magnesium zinc selenide MgZn₃Se₄ (P4̄3m, #215) by DFT (r2SCAN) => elastic constant C44 36.02 GPa, Poisson's ratio (Hill average) 0.313, longitudinal speed of sound in a polycrystal 4.496 km/s, transverse speed of sound in a polycrystal 2.345 km/s, elastic Debye temperature 272.8 K
gallium oxide bromide (GaOBr) (Pmmn, #59) by rev-vdW-DF2 => theoretical smallest direct gap 2.606 eV